DFT results

DFT-PBEsol run on tetragonal Sr₅MgIn₄(110) slab (No. 123), 8.6 Å film finished: density of states within about 0.2 eV of the Fermi energy = 0.895 states/eV per atom
DFT (r2SCAN) run on Zr4RuAlC2 (P-6m2), (11-20) surface, 4.9 Å film finished: average nearest-neighbour interatomic distance = 2.310 Å, distance between the top and bottom atomic planes of the slab = 3.176 Å, shortest nearest-neighbor distance = 2.137 Å
DFT-PBEsol run on tetragonal SrLa₄Pt₄ (No. 87) finished: atomic volume = 29.5 Å³/atom
DFT-PBEsol run on Ca2SiTeSe3 (Amm2) finished: mean nearest-neighbour distance of Te = 2.722 Å